First-principles data

## Zr$_2$Cu$_2$Si$_3$ [P4/nmm], (112) surface, slab: large
r2SCAN results
r²SCAN adsorption energy of H: -0.85 eV

## NaCaTiTaO$_6$ [Pc]
r2SCAN results
E$_f$: -3.16 eV/atom

## CaAu$_6$ [C2/c], (001) surface
r2SCAN results
vacuum work function: 4.88 eV

## K$_3$PdHg$_2$ [Pnma], (102) surface
r2SCAN results
specific surface energy: 0.23 J/m²